First-principles data

bismuth iron oxide (BiFeO3) (#148) by r2SCAN+U -> density 6.66 g/cm^3, formation energy with respect to competing phases 72 meV atom⁻¹ [experiment: BiFeO3 (R3c): density 8.37 g/cm³]
Ta2PtS7 (#12) by r2SCAN+D4 -> average volume per atom 20 Å³/atom
Mg3CdS4 (#31) by r²SCAN -> hydrogenic donor binding energy 91.7 meV, donor Bohr radius 11.5 Å, effective static dielectric constant seen by a point charge 6.9
V3MoO6 (R3) by harmonic phonons (r2SCAN+U, with PBEsol+U's Born charges) -> minimum Γ-point optical phonon frequency using r2SCAN with a Hubbard U correction (imaginary modes negative) 205 cm^-1, highest Γ-point phonon frequency without LO-TO splitting (r2SCAN+U) 655 cm^-1, lowest phonon frequency at cell-doubling wave vectors (r2SCAN+U, negative if imaginary) 79 cm^-1, maximum phonon frequency (r2SCAN+U) 671 cm^-1, average phonon frequency (r2SCAN+U) 368 cm^-1, first phononic bandgap edge ratio f_upper/f_lower from r2SCAN+U (1 when there is no gap) 1.02
ZrTiC2 (C2/m), no spin by r²SCAN -> average volume per atom 12 Å³/atom
Hf5Al3N (#193) by r²SCAN -> magnetization M 0.0 μB per atom
Y4BiSe2 (#63) by r²SCAN -> average volume per atom 27 Å³/atom
ErRh6Ge4 (#187), elements: metals by r²SCAN -> minimum anti-site pair energy 3.21 eV